First-principles data

Within RPBE, Mo at the Σ5 (310)[001] symmetric tilt grain boundary in bcc W (one solute atom per 0.79 nm²) (remark: only its sign in r2SCAN was checked against measurements) is found to have a change in Griffith work of interfacial separation per solute atom (Rice-Wang, negative if embrittling), solute at the energetically preferred site on either fracture surface of -0.31 eV. Within optB88-vdW on rev-vdW-DF2 geometries, an ordered monolayer of the carboxylic acid C7H6O2 (R-COOH → RCOO* + H*, R = phenyl, H* on a surface anion) on bare wurtzite ZnO(10-10) (2.39 molecules per nm², 2 per cell) (remark: not checked against measurements) is found to have a monolayer formation energy per molecule from the uncoated substrate and the vapor (negative values favorable) of -2.83 eV. Within DFT (r2SCAN), a Ga atom (bonded to 4 O; 3.30 Å from the defect) at interstitial H (charge -1; as a hydroxyl; nearest metals In at 2.4 Å, Ga at 2.6 Å, In at 2.8 Å, Ga at 3.1 Å and Ga at 3.3 Å) in amorphous In-Ga-O with In:Ga = 1:1 (remark: not checked against measurements; a learned potential made the glass; metals trap two of the electrons, and in HSE06 such forms are almost never as stable as charge +1; without the cell's charged background, about 0.2 eV higher per unit of positive charge; with the core hole its sign may differ) is found to have an initial-state chemical shift of the Ga 1s binding energy from its mean in the defect-free film of -0.23 eV and a change in the atom's initial-state Ga 1s binding energy on introducing the defect of -0.16 eV. Within r2SCAN with half a core hole, an O atom (neighbours Ga at 1.83 Å (which has 4 O), Zn at 1.91 Å (4 O), Zn at 1.97 Å (4 O); 2.53 Å from the defect) at an O vacancy (charge 0; the missing O was bonded to 2 In and 2 Zn; nearest metals In at 1.6 Å, In at 1.9 Å, Zn at 2.4 Å, Zn at 3.1 Å and Ga at 3.6 Å) in a-InGaZnO4 at a low density of 5.53 g/cm³ (convolved with a 1 eV broadening function, energies calibrated on the observed peak of ZnO) (remark: not checked against measurements; a learned potential made the glass) is found to have an O K-edge XAS peak cross-section (1st of 3 peaks) of 1.30 Mb, an oxygen K-edge photoabsorption cross section at peak 2 of 3 of 0.53 Mb and a maximum cross-section of the 3rd of 3 peaks in the O K-edge absorption spectrum of 0.37 Mb. Within DFT (r2SCAN), a free-standing 1.53 nm thick (111) film of Al2Sc [Fd-3m, no. 227] (slab of 13 atomic planes cleaved to leave Al 1.64 Å above the underlying Sc plane on each face, conduction along [1-21] at 300 K) (remark: not checked against measurements) is found to have a ballistic conductance per unit width for a Fermi level shift of -0.2 eV of 10.3 G₀/nm, a ballistic conductance per unit width for a Fermi level shift of -0.1 eV of 8.93 G₀/nm, a ballistic conductance per unit width for a Fermi level shift of +0.1 eV of 7.97 G₀/nm and a ballistic conductance per unit width for a Fermi level shift of +0.2 eV of 6.72 G₀/nm. An ordered monolayer of the alkyne C14H26 (R-C≡CH → RCC* + ½ H2, R = dodecyl) on (111) face of bare aluminum was studied in optB88-vdW on rev-vdW-DF2 geometries (remark: not checked against measurements; a thicker slab binds a little more weakly; a small difference, which magnifies errors), where its grafting energy per additional molecule between grafting densities of 3.63 and 4.15 nm⁻² (negative = favourable) equals -1.9 eV and its grafting energy per additional molecule between grafting densities of 4.15 and 4.84 nm⁻² (negative = favourable) equals -1.8 eV. Within PW6B95-D3(BJ)//ωB97X-D3(BJ), the gas-phase reaction WOCl4 + HN(CH3)2 → WO(N(CH3)2)Cl3 + HCl (remark: the same calculation in ωB97M-V missed its lab check on transition metals' reaction enthalpies) is found to have a H(products) − H(reactants) at 298 K of -22.8 kJ mol⁻¹. An O atom (in C2H6GaO3; bonded to 2 O; accepting an H bond from O) of the adsorbed product of the step O-GaMe2* + O3 → O-GaMe(OOOMe)* (earlier: GaMe3 binds at O-H and loses Me as CH4) on hydroxylated β-Ga2O3(010), with 5.8 terminal OH and 5.8 bridging OH per nm² (coverage 0.73 per nm²) was studied in r2SCAN on r2SCAN+rVV10 geometries (remark: the product may have lower forms; less sure, as electrons probably drifted into a level that the hole pulls down), where its Bader charge on core-ionised O, counting the hole's positive charge equals -0.02 e and its ΔN_Bader of the adsorbate (core-hole state minus ground state, overestimates charge transfer) equals 0.27. a perovskite SrZrO3 supercell of 8 formula units with 1 Zr replaced by Ga and another 1 by Ta (lowest-energy configuration found, relaxed to zero stress, space group P-1) was studied in r2SCAN+rVV10 (remark: not checked against measurements), where its effective co-ordination number of zirconium equals 6, its max. Zr displacement from ideal site equals 0.00 Å, its average bond length at the Ta sites equals 1.990 Å, its shortest Ta bond length equals 1.979 Å, its effective co-ordination number of tantalum equals 6 and its max. Ta displacement from ideal site equals 0.00 Å. an Nb atom inserted into amorphous Ru50Ti50 (starting positions at the largest voids, after relaxation, mean over sites) was studied in PBEsol on r2SCAN geometries (remark: the same calculation in r2SCAN missed its lab check; a learned potential made the glass; single hops understate the barrier to diffusion), where its lowest single-hop migration barrier equals 1.32 eV. Within detailed balance with unit sticking on r2SCAN+rVV10//rev-vdW-DF2, MeCpH adsorbed on Si-terminated ZrSi2(021) (axes c < a < b) (MeCpH: 1-methylcyclopentadiene) (remark: the same calculation in rev-vdW-DF2 missed its lab check on binding energies) is found to have a log₁₀ of the desorption rate coefficient in s⁻¹ at 200 °C of 1.1, a log₁₀ of the desorption rate coefficient in s⁻¹ at 300 °C of 4.1 and a log₁₀ of the desorption rate coefficient in s⁻¹ at 400 °C of 6.2. The Sr-N pair (Sr_Hf–N_O) in polar orthorhombic HfO2 [Pca21, no. 29] (charge +2, at a 3-fold site of O, C1 symmetry, local vibrational mode: the highest of 2) was studied in DFT (r2SCAN) (remark: its lab check passed, but had no case like this), where its harm. freq. equals 1120 cm^-1, its harmonic frequency ω with nitrogen-15 substituted for the defect's nitrogen-14 atom equals 1098 cm^-1 and its ¹⁸O-labelled mode wavenumber in the harmonic approximation (label replacing one ¹⁶O at 1.35 Å from the N of the defect) equals 1102 cm^-1.